AM05 run on Ni4GeSn (space group No. 187), 5 GPa finished: density of states within about 0.2 eV of the Fermi level = 0.609 states/eV per atom
PBE run on LaIrIn5 (space group No. 123), (001) in-plane biaxial strain of +1.6%, no out-of-plane cell relaxation finished: density of states within about 0.2 eV of the Fermi level = 0.340 states/eV per atom, energy relative to the unstrained cell = 6.187 meV/atom, mean in-plane stress, positive in tension = 2.382 GPa
rSCAN run on TaWCo6 (space group No. 123), +1.6% equibiaxial strain in (001) finished: density of states within about 0.2 eV of the Fermi level = 0.866 states/eV per atom
RPBE run on Sr2HfRuO6 (space group No. 87) finished: density of states within about 0.2 eV of the Fermi level = 0.291 states/eV per atom, spin polarisation near the Fermi level = -99.44 %, largest spin moment on one atom = 1.375 μB